DFT results

* cubic calcium sulfide (100) with a tetragonal yttrium disilicide (001) overlayer, coincidence cell 2: r2SCAN+rVV10 (remark: this method failed a lab check: work of separation) work of separation 0.525 J m-2
* cubic K2Pt(111) with a hexagonal tungsten disulfide (0001) overlayer: r2SCAN+rVV10 work of separation 0.349 J m-2, d_min (film–substrate) 3.29 Å, interfacial dipole energy 1.48 eV
* hexagonal zirconium diboride (0001) with a hexagonal tantalum disulfide (0001) overlayer, coincidence cell 4: r2SCAN+rVV10 work of separation 3.32 J m-2, d_min (film–substrate) 2.47 Å, work function of TaS2 minus that of ZrB2 1.39 eV
* WC-type molybdenum phosphide (10-11) with a hexagonal hafnium diboride (10-11) overlayer: r2SCAN+rVV10 work of separation 4.22 J m-2, d_min (film–substrate) 2.12 Å, work function of HfB2 minus that of MoP -0.128 eV
* I41/amd TiO2(112) on I4/mmm Sr3Ti2O7(001): r2SCAN+rVV10 work of separation 0.854 J m-2, d_min (film–substrate) 2.42 Å, interfacial dipole energy 1.83 eV
* trigonal platinum disulfide (0001) with a 4H-CdBr2(0001) [4H polytype] overlayer: r2SCAN+rVV10 work of separation 0.209 J m-2, d_min (film–substrate) 3.47 Å, interfacial dipole energy -0.146 eV
* Fm-3m RbCl(100) on Pmn21 Cu2CdGeS4(110): r2SCAN+rVV10 work of separation 0.305 J m-2, d_min (film–substrate) 2.67 Å, interfacial dipole energy -1.08 eV
* Fm-3m KF(100) on C2/m Sc2Si2O7(110): r2SCAN+rVV10 work of separation 0.696 J m-2, d_min (film–substrate) 2.07 Å, interfacial dipole energy -2.93 eV
* Fm-3m SrO(100) on Fm-3m LiF(100): r2SCAN+rVV10 work of separation 0.395 J m-2, d_min (film–substrate) 1.97 Å, interfacial dipole energy -0.0565 eV
* Im-3m Cs(110) on Immm Nb3B4(001): r2SCAN+rVV10 work of separation 0.699 J m-2, d_min (film–substrate) 3.56 Å, work function of Cs minus that of Nb3B4 -1.91 eV
* cubic lutetium titanate (110) with a cubic yttrium dititanate (110) overlayer: r2SCAN+rVV10 work of separation 2.66 J m-2, d_min (film–substrate) 1.94 Å, interfacial dipole energy -0.181 eV
* orthorhombic Y3TaO7(110) with a tetragonal zirconia(101) overlayer: r2SCAN+rVV10 work of separation 3.14 J m-2, d_min (film–substrate) 2.01 Å, interfacial dipole energy 0.411 eV
* hexagonal molybdenum disulfide (0001) with a hexagonal beryllium oxide (0001)B overlayer, coincidence cell 2: r2SCAN+rVV10 work of separation 0.585 J m-2, d_min (film–substrate) 2.25 Å, interfacial dipole energy 0.407 eV
* β-TeO3(10-11) with an orthorhombic Ag3Sn(001) overlayer: r2SCAN+rVV10 (remark: this method failed a lab check: work of separation) work of separation 2.21 J m-2
* cubic zinc sulfide (110) with a hexagonal carbon(0001) overlayer: r2SCAN+rVV10 (remark: this method failed a lab check: work of separation) work of separation 0.251 J m-2
* rhombohedral yttrium oxyfluoride (0001) with a rhombohedral cadmium chloride (0001) overlayer, coincidence cell 3: r2SCAN+rVV10 work of separation 0.203 J m-2, d_min (film–substrate) 2.92 Å, interfacial dipole energy 0.0796 eV